HSE06 run on CdZn2S3 in Cc, at 2 GPa finished: calculated E_g = 2.88 eV
HSE12 run on ZnAu2GeS2Se2 in C2 finished: calculated E_g = 1.70 eV